DFT results

HfS3 (P2_1/m) by a calculation of effective masses (r²SCAN on HSE06+D3's structure, without spin-orbit coupling) -> effective hole mass m_h* along the direction of smallest mass 0.37 m0, effective hole mass m_h* along the direction of largest mass 3.25 m0, energy separation to the next band at the valence band maximum 0.24 eV, minimum CB to CB+1 separation ΔE_min around the CBM 0.68 eV, minimum energy spacing between the highest and second-highest valence bands near the band edge 0.03 eV, energy separation between the CBM and the opposite-spin conduction band edge 0.00 eV